- a bilayer of WSSe (S-W-Se from the bottom) on WSSe (Se-W-S from the bottom) in AbA BcB stacking, at +2% biaxial strain, sites lettered from the bottom, anions in capitals: HSE06-D3(BJ) on r2SCAN+rVV10 geometries (remark: not checked against measurements) electrostatic potential difference (vacuum above minus vacuum below) -62.5 mV
- parallel bilayer of GaSe-type InS on ZrSe2 in AbC CaaC stacking, sites labeled bottom to top, uppercase for anions and lowercase for cations, strained to the same lattice parameter: HSE06-D3(BJ) on r2SCAN+rVV10 geometries (remark: not checked against measurements) electrostatic potential difference (vacuum above minus vacuum below) 65.2 mV
- vertically stacked bilayer of PtSSe over GaS (PtSSe ordered Se-Pt-S from below) in AbbA AcB stacking, sites labeled bottom to top, uppercase for anions and lowercase for cations, strained to the same lattice parameter: rev-vdW-DF2 (remark: not checked against measurements) electrostatic potential difference (vacuum above minus vacuum below) -782.7 mV
- bilayer of GaSe-type GaInSe2 (Se-In-Ga-Se from the bottom) on ZrSe2 in AbC CaaC stacking, sites labeled bottom to top, uppercase for anions and lowercase for cations, strained to the same lattice parameter: optB86b-vdW (remark: not checked against measurements) electrostatic potential difference (vacuum above minus vacuum below) 351.5 mV